Computed values

Crystal, Symmetry, System, Functional, Remark, Result
Zn2SnSiN4, P21, -, r²SCAN+rVV10, -, volume 11.7 Å³ per atom
NbPO₅ (niobium oxyphosphate), #15, (001) face, r²SCAN, may be polar, surface energy 1.00 J/m²